Relaxed structures from a DFT study of a P vacancy near the interface of Al2O3 on In-terminated InP(001)

They can include metastable forms and reference structures, such as a clean host or a free molecule. Learned potentials proposed many of the starting structures, and made any amorphous part.

A periodic cell (Al58H2In56O98P47, charge -1), relaxed in r2SCAN:
261
Lattice="11.8136 0 0 0 11.8136 0 0.3338 0.4991 31.6408" pbc="T T T"
In 0.37 0.114 0.077
In 6.425 5.566 0.071
In 9.223 3.381 0.23
O 7.406 10.599 0.164
In 5.886 0.275 0.32
In 2.783 2.999 0.401
In 11.298 5.489 0.62
In 8.796 9.205 0.813
In 2.896 9.085 1.043
P 7.523 1.826 1.582
P 4.49 4.632 1.555
P 1.29 7.293 1.686
P 7.535 7.248 1.771
P 10.59 10.627 1.782
P 1.375 1.607 1.962
P 4.577 10.642 1.999
O 10.647 4.693 2.668
In 8.924 0.27 3.104
In 5.956 3.15 3.106
In 3.026 6.102 3.136
In 6.039 8.925 3.238
In 0.094 8.974 3.239
In 2.973 0.226 3.4
In 9.114 5.919 3.381
In 11.813 3.175 3.473
P 7.526 10.504 4.629
P 4.55 1.715 4.729
P 7.428 4.546 4.719
P 4.496 7.523 4.707
P 10.326 1.613 4.798
P 1.662 4.619 4.757
P 10.436 7.579 4.787
P 1.534 10.456 4.779
In 6.017 0.153 6.121
In 11.869 0.149 6.21
In 3.089 3.146 6.242
In 8.879 3.109 6.244
In 0.139 6.085 6.194
In 6 6.077 6.179
In 3.053 9.015 6.209
In 8.944 9.075 6.198
P 7.428 1.615 7.71
P 1.555 1.657 7.663
P 4.543 4.631 7.715
P 10.417 4.614 7.652
P 1.573 7.567 7.712
P 7.458 7.584 7.661
P 4.527 10.527 7.652
P 10.405 10.516 7.719
In 3.036 0.185 9.126
In 11.887 3.137 9.131
In 8.955 6.112 9.117
In 5.98 9.05 9.139
In 8.935 0.181 9.179
In 5.989 3.134 9.172
In 3.047 6.091 9.166
In 11.888 9.038 9.162
P 4.488 1.672 10.634
P 10.42 1.671 10.64
P 1.527 4.642 10.625
P 7.478 4.646 10.615
P 4.521 7.567 10.64
P 10.415 7.563 10.648
P 1.535 10.547 10.622
P 7.448 10.517 10.645
In 2.986 9.028 12.049
In 6.001 0.228 12.093
In 3.005 3.17 12.073
In 8.958 3.186 12.08
In 6.015 6.109 12.118
In 11.886 6.102 12.141
In 8.927 9.038 12.102
In 11.877 12.003 12.132
P 4.476 10.514 13.468
P 1.51 1.75 13.575
P 7.473 1.745 13.557
P 4.495 4.63 13.562
P 10.412 4.62 13.631
P 1.528 7.616 13.621
P 7.506 7.556 13.637
P 10.358 10.526 13.602
In 3.042 12.035 14.888
In 8.925 0.271 15.046
In 5.949 3.157 15.049
In 3.016 6.093 15.026
In 6.002 9.145 14.953
In 11.768 9.008 15.104
In 11.858 3.166 15.156
In 8.963 6.056 15.159
P 4.625 1.47 16.44
P 4.61 7.569 16.434
P 1.414 10.724 16.358
P 7.273 10.763 16.455
P 10.411 1.628 16.644
P 7.425 4.563 16.628
P 1.561 4.693 16.577
P 10.482 7.442 16.743
In 2.967 9.105 17.441
In 8.812 9.129 17.528
In 3.025 2.93 17.631
In 6.329 6.433 17.944
In 8.852 2.992 18.132
In 0.338 0.423 18.163
In 6.022 0.366 18.427
In 0.424 6.161 18.413
O 1.485 7.938 18.366
O 7.287 8.113 18.601
O 1.492 2.033 18.796
O 7.757 1.427 19.125
O 4.391 3.328 19.154
H 9.632 4.055 19.26
O 2.625 10.169 19.294
O 8.574 10.26 19.356
O 3.348 6.015 19.659
Al 1.268 9.007 19.725
O 4.278 0.695 19.757
O 5.572 10.236 19.815
O 0.675 4.622 19.914
Al 7.09 9.312 19.897
Al 4.556 4.838 19.981
O 6.039 5.831 19.965
O 11.369 9.354 19.965
O 11.506 11.796 20.095
Al 1.077 2.941 20.233
Al 10.056 10.671 20.301
Al 3.925 10.858 20.303
O 11.69 6.978 20.649
Al 4.322 2.251 20.725
Al 7.921 1.45 20.922
O 11.36 2.494 21.006
O 6.2 2.202 21.102
Al 3.04 6.841 21.118
O 2.225 8.361 21.092
O 2.54 2.962 21.244
O 9.48 0.479 21.313
Al 0.409 5.526 21.391
O 7.107 8.252 21.378
Al 6.14 6.738 21.521
Al 10.916 8.36 21.489
O 4.707 4.048 21.581
O 9.525 9.564 21.599
O 8.482 3.096 21.671
Al 11.32 0.811 21.757
O 3.123 10.692 21.983
Al 10.205 3.296 22.122
Al 6.636 3.706 22.088
O 2.074 5.693 22.138
O 4.484 6.962 22.136
O 7.258 11.992 22.115
O 4.22 1.216 22.332
O 10.883 4.925 22.399
O 1.165 0.942 22.539
O 6.88 5.468 22.534
Al 3.008 4.105 22.598
Al 2.104 9.299 22.608
O 9.806 7.414 22.662
Al 8.41 8.59 22.65
O 0.289 9.098 22.654
Al 5.903 1.119 22.762
Al 2.79 0.38 22.975
Al 8.891 11.565 22.991
O 10.778 11.503 23.195
O 10.889 2.375 23.469
O 6.452 2.721 23.544
Al 10.217 6.039 23.658
O 1.53 3.778 23.783
O 2.795 8.147 23.794
O 8.449 10.013 23.825
Al 0.939 2.09 23.94
O 4.066 4.808 23.864
Al 3.696 6.6 23.927
Al 11.712 10.26 23.947
O 7.527 7.721 24.03
O 8.757 1.14 24.166
Al 7.26 5.996 24.208
O 1.714 10.383 24.227
O 8.898 5.185 24.446
O 6.079 0.47 24.517
O 2.706 1.324 24.506
O 11.644 6.381 24.666
Al 7.249 1.782 24.774
Al 1.103 5.112 24.933
O 5.149 6.841 24.908
Al 10.208 1.718 25.12
Al 8.13 8.983 25.236
Al 2.309 9.032 25.256
O 11.987 1.489 25.409
Al 4.933 4.796 25.421
O 6.713 4.859 25.445
O 2.533 5.979 25.438
O 10.92 9.576 25.361
O 6.27 9.606 25.648
O 9.383 7.586 25.793
Al 8.43 4.147 25.941
Al 11.321 7.802 25.94
Al 3.597 1.557 26.017
O 10.134 3.375 26.04
Al 5.28 8.192 26.031
Al 5.948 11.323 25.978
O 4.497 3.146 26.125
O 7.723 2.517 26.245
O 1.189 8.367 26.412
O 3.653 8.848 26.358
O 9.672 0.5 26.503
O 0.946 4.347 26.536
O 4.471 11.959 26.666
O 8.544 9.776 26.828
Al 10.257 10.577 26.802
Al 0.687 1.069 26.998
O 4.403 5.489 27.105
O 12.067 11.233 27.14
Al 2.505 5.191 27.233
O 2.32 1.575 27.28
Al 9.322 6.63 27.267
O 11.076 6.614 27.34
O 6.468 7.543 27.251
O 6.825 12.075 27.349
Al 11.322 3.669 27.354
O 8.615 5.065 27.488
Al 8.338 1.227 27.619
Al 2.591 8.194 27.808
Al 4.73 3.763 27.881
Al 7.604 8.769 27.968
O 11.465 2.035 28.083
O 1.878 6.554 28.246
O 10.835 9.441 28.208
Al 5.493 6.389 28.35
O 3.008 3.893 28.419
Al 5.333 0.531 28.497
O 4.82 2.203 28.619
O 6.136 4.662 28.582
O 8.784 7.618 28.597
O 4.231 7.803 28.551
O 8.583 2.637 28.72
Al 0.413 10.416 28.67
Al 12.027 6.275 28.799
Al 3.018 1.976 28.913
Al 7.836 4.197 28.937
O 11.664 4.511 28.949
O 1.994 9.606 28.855
O 9.058 11.992 29.06
O 6.689 9.623 29.177
O 3.654 11.995 29.239
Al 10.522 1.166 29.418
Al 10.101 8.438 29.468
Al 5.302 8.607 29.746
O 11.749 11.682 29.809
O 6.388 12.118 29.92
O 6.018 7.018 30.017
O 11.325 7.315 30.002
Al 3.02 10.591 29.997
Al 7.846 10.965 30.031
O 1.819 2.173 30.195
Al 0.54 3.417 30.243
O 9.162 9.567 30.369
O 8.028 4.81 30.582
O 10.981 2.308 30.74
O 4.228 9.518 30.716
H 4.457 2.362 31.434
O 1.28 4.547 31.381
O 2.112 10.912 31.445

A periodic cell (Al58H2In56O98P47, charge +3), relaxed in r2SCAN:
261
Lattice="11.8136 0 0 0 11.8136 0 0.3338 0.4991 31.6408" pbc="T T T"
In 6.42 5.545 0.043
O 7.311 10.552 0.163
In 0.314 11.712 0.247
In 5.637 0.087 0.326
In 2.762 2.781 0.329
In 11.669 5.788 0.54
In 8.676 9.165 0.815
In 2.928 9.036 0.994
P 4.415 4.533 1.388
P 7.364 1.613 1.568
P 7.468 7.194 1.742
P 10.496 10.507 1.823
P 1.291 1.558 1.925
P 1.355 7.347 1.856
O 10.567 4.835 2.1
P 4.507 10.519 2.126
In 5.9 3.17 3.042
In 8.907 0.212 3.139
In 11.667 3.285 3.194
In 3.063 5.919 3.17
In 9.079 5.893 3.26
In 6.042 8.848 3.318
In 2.904 0.21 3.436
In 11.824 8.985 3.38
P 7.426 4.511 4.618
P 7.501 10.473 4.635
P 4.534 1.703 4.662
P 10.3 1.704 4.659
P 1.527 4.548 4.658
P 4.449 7.443 4.682
P 10.372 7.477 4.766
P 1.491 10.454 4.809
In 5.977 0.138 6.13
In 11.805 0.209 6.178
In 3.017 3.105 6.187
In 8.838 3.087 6.223
In 0.102 6.036 6.217
In 5.993 6.016 6.161
In 3.02 8.97 6.222
In 8.912 9.024 6.213
P 1.52 1.642 7.634
P 4.489 4.588 7.64
P 10.374 4.571 7.633
P 7.418 7.54 7.634
P 4.497 10.494 7.621
P 7.401 1.597 7.673
P 1.538 7.528 7.686
P 10.375 10.518 7.655
In 3.004 0.159 9.12
In 5.948 3.116 9.149
In 11.859 3.116 9.143
In 8.926 6.082 9.123
In 5.956 9.025 9.141
In 11.861 9.039 9.14
In 8.908 0.159 9.17
In 3.032 6.06 9.155
P 10.396 1.64 10.621
P 4.461 1.651 10.6
P 1.509 4.621 10.599
P 7.44 4.619 10.588
P 4.499 7.538 10.618
P 10.393 7.553 10.606
P 1.51 10.524 10.6
P 7.428 10.494 10.618
In 2.972 9.012 12.043
In 5.982 0.212 12.08
In 2.988 3.152 12.068
In 8.934 3.166 12.071
In 5.999 6.091 12.124
In 11.869 6.093 12.124
In 8.912 9.019 12.094
In 11.864 11.986 12.138
P 4.465 10.499 13.45
P 7.456 1.723 13.539
P 1.502 1.733 13.564
P 4.482 4.606 13.551
P 10.398 4.606 13.6
P 7.497 7.541 13.622
P 1.515 7.597 13.598
P 10.346 10.503 13.587
In 5.995 9.136 14.946
In 3.04 12.023 14.886
In 8.918 0.257 15.037
In 3.015 6.086 15.018
In 5.946 3.142 15.052
In 11.843 3.158 15.144
In 11.771 8.998 15.098
In 8.959 6.038 15.15
P 1.414 10.714 16.349
P 4.626 1.451 16.442
P 4.608 7.561 16.422
P 7.277 10.745 16.448
P 10.401 1.621 16.628
P 7.425 4.552 16.621
P 1.566 4.673 16.56
P 10.486 7.427 16.726
In 2.975 9.103 17.436
In 8.813 9.105 17.529
In 3.037 2.921 17.645
In 6.332 6.426 17.937
In 0.343 0.433 18.141
In 8.845 2.974 18.132
In 6.032 0.352 18.434
In 0.47 6.156 18.396
O 1.49 7.943 18.365
O 7.286 8.105 18.605
O 1.489 2.039 18.799
O 7.746 1.417 19.147
O 4.406 3.331 19.161
H 9.624 4.014 19.277
O 2.644 10.17 19.288
O 8.586 10.251 19.35
O 3.35 6.015 19.654
Al 1.28 9.013 19.725
O 4.301 0.705 19.775
O 5.594 10.258 19.805
O 0.668 4.633 19.908
Al 7.101 9.311 19.894
Al 4.565 4.845 19.981
O 6.049 5.835 19.964
O 11.387 9.374 19.974
O 11.497 11.816 20.072
Al 1.083 2.952 20.236
Al 10.06 10.674 20.291
Al 3.937 10.867 20.302
Al 4.339 2.264 20.734
O 11.707 7 20.654
Al 7.931 1.466 20.944
O 6.217 2.223 21.141
O 11.382 2.506 21.053
Al 3.048 6.853 21.106
O 2.24 8.377 21.097
O 2.547 2.974 21.246
O 9.491 0.494 21.335
Al 0.422 5.545 21.384
O 7.122 8.268 21.392
Al 6.159 6.749 21.508
Al 10.936 8.382 21.495
O 4.717 4.068 21.592
O 9.543 9.587 21.61
Al 11.338 0.801 21.727
O 8.498 3.113 21.703
O 3.131 10.718 21.987
Al 10.22 3.318 22.148
Al 6.663 3.731 22.106
O 2.087 5.709 22.145
O 4.499 6.973 22.127
O 7.279 12.034 22.18
O 4.234 1.254 22.362
O 10.91 4.949 22.417
O 1.167 0.957 22.557
Al 3.027 4.119 22.588
O 6.898 5.497 22.551
Al 2.123 9.317 22.607
O 9.826 7.444 22.685
Al 8.429 8.619 22.657
O 0.307 9.123 22.669
Al 5.917 1.167 22.794
Al 2.804 0.406 22.976
Al 8.912 11.602 23.017
O 10.796 11.548 23.229
O 10.883 2.453 23.545
O 6.485 2.766 23.589
Al 10.244 6.065 23.66
O 1.555 3.791 23.799
O 2.832 8.168 23.797
O 8.491 10.044 23.848
Al 0.928 2.118 23.935
O 4.07 4.829 23.875
Al 3.743 6.626 23.88
Al 11.736 10.289 23.952
O 7.558 7.758 24.069
Al 7.272 6.033 24.217
O 8.765 1.142 24.261
O 1.733 10.393 24.258
O 2.72 1.32 24.532
O 8.927 5.223 24.478
O 6.064 0.534 24.584
O 11.654 6.408 24.708
Al 7.256 1.824 24.831
Al 1.131 5.142 24.915
O 5.193 6.854 24.885
Al 10.227 1.741 25.146
Al 8.181 9.02 25.248
Al 2.348 9.038 25.257
O 12.001 1.501 25.427
Al 4.957 4.823 25.408
O 10.963 9.614 25.399
O 6.74 4.886 25.47
O 2.542 6.017 25.458
O 6.324 9.648 25.689
O 9.422 7.632 25.825
Al 8.448 4.185 25.932
Al 3.643 1.58 26.004
Al 11.362 7.831 25.952
Al 5.33 8.219 25.985
Al 5.981 11.356 26.02
O 4.537 3.17 26.144
O 10.131 3.374 26.12
O 7.741 2.555 26.334
O 1.231 8.398 26.447
O 3.7 8.842 26.368
O 0.959 4.39 26.538
O 9.708 0.541 26.624
O 4.512 12.004 26.746
Al 10.291 10.588 26.822
O 8.596 9.8 26.875
Al 0.756 1.064 26.974
O 4.411 5.534 27.095
Al 2.515 5.242 27.205
O 12.071 11.257 27.212
O 2.362 1.605 27.283
Al 11.385 3.662 27.34
Al 9.35 6.673 27.275
O 6.467 7.578 27.268
O 11.093 6.702 27.426
O 6.859 12.101 27.408
O 8.627 5.109 27.49
Al 8.334 1.274 27.665
Al 2.624 8.202 27.801
Al 4.727 3.814 27.874
Al 7.624 8.784 27.971
O 11.573 2.037 28.125
Al 5.455 6.454 28.343
O 1.883 6.572 28.295
O 10.899 9.408 28.291
O 3.006 3.942 28.4
Al 5.32 0.596 28.5
O 6.087 4.752 28.633
O 8.795 7.62 28.64
O 4.227 7.826 28.616
O 4.832 2.28 28.684
Al 0.485 10.376 28.684
Al 12.042 6.255 28.828
Al 3.018 2.065 28.899
O 8.356 2.711 28.921
Al 7.773 4.381 28.883
O 11.613 4.513 28.947
O 2.059 9.608 28.88
O 6.73 9.648 29.191
O 9.087 12.111 29.182
O 3.632 12.082 29.294
Al 10.701 1.034 29.365
Al 10.113 8.417 29.521
Al 5.344 8.64 29.757
O 11.877 11.636 29.877
O 6.375 12.141 29.929
O 6.067 7.055 30.022
Al 3.054 10.633 29.997
Al 7.827 10.982 30.034
Al 0.438 3.431 30.249
O 11.298 7.194 30.191
O 1.878 2.357 30.256
O 9.206 9.6 30.388
O 8.107 4.797 30.591
O 10.839 2.308 30.667
O 4.293 9.589 30.729
In 8.762 2.812 31.066
O 1.04 4.603 31.41
O 2.139 10.858 31.469
H 4.528 2.01 31.634

A periodic cell (Al58H2In56O98P47, charge +2, net moment 1 μB), relaxed in r2SCAN:
261
Lattice="11.8136 0 0 0 11.8136 0 0.3338 0.4991 31.6408" pbc="T T T"
In 6.459 5.473 0.004
O 7.368 10.526 0.16
In 0.128 11.702 0.174
In 5.876 0.174 0.339
In 2.966 2.563 0.441
In 9.367 3.241 0.404
In 11.178 6.073 0.539
In 8.698 9.087 0.814
In 2.898 9.103 0.958
P 4.473 4.45 1.42
P 7.562 1.756 1.601
P 7.38 7.176 1.752
P 1.392 7.299 1.756
P 1.232 1.506 1.883
P 10.473 10.46 1.869
P 4.532 10.589 2.061
O 10.094 4.395 2.21
In 5.947 3.078 3.11
In 3.045 5.89 3.116
In 8.871 0.178 3.179
In 11.605 3.183 3.244
In 8.916 5.831 3.319
In 5.952 8.847 3.29
In 0.05 8.885 3.321
In 2.861 0.164 3.415
P 1.483 4.525 4.62
P 7.449 10.424 4.642
P 10.288 1.607 4.742
P 4.478 1.653 4.679
P 7.337 4.473 4.742
P 4.406 7.405 4.682
P 10.346 7.416 4.718
P 1.465 10.395 4.799
In 5.936 0.096 6.134
In 11.799 0.127 6.211
In 2.964 3.081 6.17
In 5.918 6.008 6.212
In 11.877 6 6.199
In 2.99 8.931 6.218
In 8.893 8.969 6.179
In 8.826 3.042 6.254
P 1.498 1.604 7.645
P 7.399 7.515 7.647
P 4.465 10.452 7.636
P 7.365 1.553 7.689
P 10.359 4.541 7.65
P 4.423 4.551 7.664
P 1.5 7.49 7.685
P 10.34 10.45 7.667
In 5.915 3.086 9.148
In 11.841 3.081 9.149
In 8.903 6.054 9.127
In 5.939 8.999 9.148
In 11.834 8.993 9.149
In 2.987 11.944 9.127
In 2.986 6.033 9.169
In 8.882 11.93 9.168
P 4.441 1.622 10.616
P 10.371 1.606 10.622
P 1.478 4.59 10.621
P 7.414 4.589 10.59
P 4.474 7.51 10.622
P 10.37 7.517 10.626
P 1.486 10.494 10.603
P 7.407 10.466 10.636
In 2.957 8.992 12.045
In 5.968 0.192 12.092
In 2.972 3.13 12.076
In 8.917 3.142 12.068
In 5.981 6.069 12.123
In 11.847 6.066 12.142
In 8.898 8.997 12.103
In 11.847 11.962 12.139
P 7.446 1.706 13.548
P 4.448 10.48 13.459
P 1.483 1.712 13.57
P 4.468 4.588 13.558
P 10.377 4.578 13.614
P 7.48 7.518 13.627
P 1.502 7.579 13.605
P 10.333 10.483 13.596
In 5.99 9.124 14.95
In 3.027 12.011 14.893
In 8.915 0.248 15.046
In 3.005 6.074 15.023
In 5.939 3.131 15.056
In 11.766 8.987 15.106
In 11.835 3.14 15.155
In 8.946 6.023 15.157
P 4.619 1.44 16.443
P 4.604 7.55 16.424
P 1.402 10.708 16.359
P 7.272 10.736 16.45
P 10.4 1.603 16.645
P 7.412 4.544 16.629
P 1.556 4.666 16.564
P 10.478 7.416 16.729
In 2.978 9.102 17.432
In 8.822 9.109 17.533
In 3.041 2.922 17.645
In 6.332 6.429 17.945
In 8.845 2.974 18.136
In 0.348 0.425 18.17
In 6.032 0.353 18.439
In 0.466 6.16 18.404
O 1.496 7.94 18.358
O 7.287 8.112 18.6
O 1.499 2.037 18.799
O 7.75 1.416 19.143
O 4.411 3.335 19.158
H 9.631 4.034 19.258
O 2.653 10.169 19.282
O 8.599 10.257 19.349
O 3.375 6.028 19.651
Al 1.288 9.01 19.721
O 4.3 0.709 19.768
O 5.603 10.266 19.8
O 0.689 4.638 19.905
Al 7.111 9.318 19.893
Al 4.578 4.846 19.981
O 6.066 5.833 19.968
O 11.395 9.375 19.959
O 11.518 11.817 20.105
Al 1.094 2.955 20.236
Al 10.075 10.685 20.301
Al 3.942 10.871 20.301
O 11.725 7.001 20.644
Al 4.339 2.264 20.737
Al 7.93 1.467 20.944
O 11.383 2.513 21.023
O 6.216 2.225 21.13
Al 3.07 6.856 21.11
O 2.256 8.376 21.088
O 2.557 2.983 21.245
O 9.492 0.498 21.332
Al 0.441 5.548 21.385
O 7.138 8.271 21.381
Al 6.178 6.751 21.514
Al 10.949 8.383 21.487
O 4.726 4.072 21.59
O 9.559 9.583 21.602
O 8.502 3.117 21.689
Al 11.341 0.831 21.763
O 3.147 10.715 21.98
Al 10.228 3.322 22.131
Al 6.666 3.731 22.101
O 2.105 5.713 22.137
O 4.519 6.982 22.13
O 7.272 12.033 22.167
O 4.23 1.247 22.358
O 10.924 4.948 22.405
O 6.916 5.495 22.548
O 1.185 0.966 22.567
Al 3.044 4.128 22.595
Al 2.139 9.317 22.598
O 9.845 7.442 22.674
Al 8.445 8.62 22.65
O 0.323 9.132 22.654
Al 5.912 1.162 22.794
Al 2.809 0.39 23
Al 8.909 11.612 23.016
O 10.797 11.55 23.228
O 10.913 2.413 23.491
O 6.472 2.765 23.575
Al 10.272 6.068 23.658
O 1.578 3.809 23.802
O 2.839 8.169 23.793
O 8.486 10.049 23.83
O 4.102 4.838 23.873
Al 3.772 6.638 23.898
Al 11.752 10.3 23.94
Al 0.967 2.128 23.953
O 7.563 7.762 24.043
O 8.765 1.175 24.22
Al 7.315 6.034 24.211
O 1.76 10.417 24.225
O 2.734 1.339 24.543
O 8.955 5.228 24.47
O 6.059 0.531 24.575
O 11.698 6.422 24.677
Al 7.253 1.829 24.817
Al 1.171 5.16 24.933
O 5.208 6.87 24.903
Al 10.245 1.752 25.119
Al 8.173 9.027 25.233
Al 2.36 9.064 25.246
O 12.022 1.564 25.448
Al 4.998 4.826 25.411
O 10.975 9.622 25.373
O 6.778 4.896 25.464
O 2.605 6.017 25.474
O 6.309 9.654 25.692
O 9.424 7.633 25.794
Al 8.478 4.181 25.948
Al 11.372 7.853 25.921
Al 3.626 1.611 26.039
Al 5.33 8.219 26.026
Al 5.943 11.364 26.022
O 10.166 3.396 26.05
O 4.582 3.172 26.153
O 7.745 2.556 26.305
O 1.243 8.408 26.416
O 3.705 8.887 26.358
O 9.725 0.544 26.542
O 0.996 4.415 26.545
O 8.599 9.818 26.835
Al 10.306 10.615 26.803
O 4.473 12.012 26.763
Al 0.727 1.133 27.028
O 4.536 5.529 27.117
Al 2.581 5.266 27.216
Al 9.361 6.666 27.25
O 6.529 7.569 27.249
O 0.291 11.298 27.162
O 2.346 1.69 27.318
Al 11.379 3.707 27.321
O 11.112 6.714 27.357
O 6.821 12.128 27.382
O 8.718 5.072 27.521
Al 8.351 1.229 27.595
Al 2.638 8.254 27.799
Al 4.85 3.824 27.887
Al 7.65 8.803 27.946
O 11.545 2.112 28.162
O 10.892 9.483 28.239
Al 5.586 6.421 28.349
O 1.927 6.609 28.272
O 3.111 4.002 28.388
Al 5.299 0.611 28.524
O 8.823 7.641 28.598
O 4.281 7.835 28.556
O 4.863 2.303 28.72
O 6.287 4.687 28.661
Al 0.44 10.494 28.687
O 8.785 2.601 28.761
Al 12.069 6.31 28.758
Al 3.023 2.19 28.923
O 11.677 4.571 28.912
O 2.026 9.678 28.851
Al 8.014 4.188 28.979
O 9.019 11.961 29.056
O 6.738 9.621 29.183
O 3.577 12.177 29.331
Al 10.392 1.266 29.37
Al 10.133 8.469 29.451
Al 5.332 8.639 29.745
O 11.72 11.778 29.811
O 6.351 12.093 29.936
O 6.059 7.039 30.037
O 11.356 7.313 30.048
Al 3.018 10.69 29.98
Al 7.832 10.952 30.014
O 1.942 2.665 30.323
Al 0.333 3.469 30.267
O 9.21 9.563 30.398
O 8.309 4.761 30.682
O 4.251 9.609 30.677
O 10.854 2.28 30.795
O 2.055 10.898 31.43
H 4.658 1.933 31.622
O 11.742 4.581 31.58
